Computed values

Formula; Case; Theory; Remark; E_a,app (from the gas-phase reactant) [eV]; Difference in gas-referenced transition-state energy between the covered and clean surfaces (covered − clean) [eV]
the reaction WCl5* → WCl4* + Cl* on Si-terminated tetragonal WSi2(112) precovered with 18.5 W per nm²; 1.24 nm² cell; RPBE//rev-vdW-DF2; "the layer is metastable; the saddle is mainly another motion than the bond's breaking; further bonds break past the saddle"; -5.93; -4.58